{"formula": "Sr2CaIrSe6", "sg": "P2_1/c, no. 14", "xc": "r²SCAN", "formation energy [eV/atom]": -1.22}
{"formula": "CaMgSb", "sg": "I4/mmm, no. 139", "xc": "BEEF-vdW", "formation energy [eV/atom]": -0.71}
{"formula": "CsAuTe", "sg": "Cmcm, no. 63", "xc": "MACE-MPA-0 (machine-learned potential)", "formation energy [eV/atom]": -0.72}
{"formula": "Sn4Se5Te3", "sg": "P3m1, no. 156", "xc": "vdW-DF2", "remark": "doubtful: it includes the strain energy of another functional's geometry", "formation energy [eV/atom]": 0.09}